First-principles data

[r²SCAN] Nb2Ni2Pd (P4/mbm): L* value = 79, CIELAB a* = -3, b* = -5, CIELAB chroma C* = 5